{"compound": "KZn2BO3Cl2", "space_group": "R32, no. 155", "system": "hydrogen interstitial (H_i)", "method": "r2SCAN with HSE06 band edges", "(-1/+1) thermodynamic transition level above the valence band edge [eV]": 3.70, "(-1/+1) thermodynamic transition level below the conduction band edge [eV]": 1.89}